Simulation summary

compound; symmetry; theory; remark; θ_D from the mean sound velocity [K]
RbKLiAs; No. 11; GGA-PBEsol; -; 185.8
YAlGa; No. 187; DFT-LDA; doubtful: it relaxed to a cell whose proportions differ from the given one's by over 8%; 418.9
Pd2AlSn3; No. 224; HSE06 hybrid DFT; -; 227.9
Al4ZrSiO10; No. 38; MACE-MPA-0+D3(BJ) (machine-learned potential); -; 691.9
Ba5Se4Te; I4/m; GGA-PBEsol; -; 204.1
GdLaON; No. 10; SevenNet-l3i5 (machine-learned potential); -; 358.9
Pt4Te4SSe3; No. 8; rVV10; -; 202.7
InAlO3; No. 148; GGA-PBEsol; -; 592.4
GdAuF6; No. 148; r2SCAN meta-GGA; doubtful: it relaxed to a cell whose proportions differ from the given one's by over 8%; 185.4
Mo2SiP; No. 31; GGA-PBEsol; -; 566.0
Ta2Mo3Ni; No. 166; GGA-PBEsol; -; 332.2
NiCuAl2; No. 156; GGA-PBEsol; -; 411.4
SrHg3F8; Pm-3m; DFT-LDA; -; 248.3
AgPt2Zn; No. 119; GGA-PBEsol; -; 232.9
NiAuAl2; No. 156; GGA-PBEsol; -; 274.8
Mg3BeSe2Te2; No. 160; GGA-PBEsol; -; 236.9
MgCd2Ge3As6; No. 5; PET-OMat-S (machine-learned potential); -; 234.2
GaAlSb2; No. 26; PET-MAD-S 1.6+D3(BJ) (machine-learned potential); -; 261.6
GaPOSe3; P1; MACE-MPA-0 (machine-learned potential); -; 204.4
Sc2O2Se; P-3m1; rVV10; -; 525.4
InYO2; No. 166; GGA-PBEsol; -; 329.9
Mg4Al; No. 71; r2SCAN meta-GGA; -; 454.2
NbV3Pd8; No. 12; GGA-PBEsol; -; 397.8
La5SbP4; No. 71; GGA-PBEsol; -; 297.7
RbLi2ScAs2; No. 164; DFT-LDA; -; 323.7
LuScV2O8; No. 119; HISS; -; 494.7
Li2Tl2SSe3; No. 5; MACE-MPA-0+D3(BJ) (machine-learned potential); -; 174.6
Mg4NiRh; No. 65; HSE06 hybrid DFT; -; 417.3
Ru2CuAl3; No. 65; HSE06 hybrid DFT; -; 556.9
GaGeSb; No. 164; HSE06 hybrid DFT; -; 287.3
YNi2Zn; No. 166; GGA-PBEsol; -; 322.4
In4GaSb5; No. 44; PET-OMat-S (machine-learned potential); -; 188.8